DFT results

compound  symmetry  system  theory  result
hexagonal SnCuTi2  P63/mmc, no. 194  -  DFT-r2SCAN  ΔHf -0.20 eV per atom
trigonal Bi5Ru3  P-3, no. 147  -  r2SCAN+rVV10  volume per atom 27.4 Å³ per atom
cubic CoMnLiSb  F-43m, no. 216  -  DFT-r2SCAN  maximum on-site magnetic moment 3.72 Bohr magnetons; μ0M 0.85 T; abs(P(EF)) 100 %; magnetic energy difference ΔE = E_other − EFM (lowest-energy other order) 130.9 meV per magnetic atom
monoclinic Mg3Cs2H8  C2/m, no. 12  -  DFT-r2SCAN  net spin moment 0.00 μB per atom
Pb2PoS  R-3m  (21-34) surface  r2SCAN+rVV10  surface energy 0.40 J/m^2
monoclinic Mn2Li6ON2S  Pc, no. 7  -  the RPA on the spins' coupling (on r2SCAN+U's orbitals)  FM stabilisation energy in the random-phase approximation (RPA) -701 meV per magnetic atom
hexagonal Mo3VMgN6(10-13) slab  P-6c2, no. 188  -  DFT-PBEsol  surface energy 2.36 J/m^2
Zr3As2Se4  Immm  (001) surface  r2SCAN+D4  WF 5.34 eV